Simulation summary

| formula | symmetry | functional | remark | electron band mass [m_e] |
|---|---|---|---|---|
| sodium indium bromide NaIn2Br3 | Immm | DFT-r2SCAN | - | 0.44 |
| cesium aluminum telluride CsAlTe2 | Immm | DFT-r2SCAN | - | 0.51 |
| barium tin fluoride Ba4SnF10 | I4/m | DFT-r2SCAN | - | 1.17 |
| Sr2ZnPBi | P21/m | HISS | doubtful | 0.12 |